Calculated properties

* [Zn(H₂O)₆]²⁺ + C₃H₅NO₂S²⁻ = [Zn(C₃H₅NO₂S)(H₂O)₂] + 4 H₂O (aqueous), ligand, in any protonation state: L-cysteinate: ωB97M-V/SMD//B3LYP-D4 with no outer waters (remark: this method missed its lab check; the method's mean absolute error on like measurements is 8.1 log units) log10 of the binding constant at 25 °C 26.8, standard Gibbs energy of reaction at 25 °C -153.0 kJ/mol
* P42/nmc tetragonal ZrO₂ containing 6.25% cerium on the metal sites, epitaxially strained to the (111) plane of the polar phase at -3% biaxial strain, in its own lowest-energy orientation, single Zr₃₀Ce₂O₆₄ SQS: r2SCAN+rVV10 (remark: the tetragonal cell is distorted, and is tetragonal only on average) mean Bader charge of Ce 2.42 e, mean Bader charge of Zr 2.68 e, mean Bader charge of O -1.33 e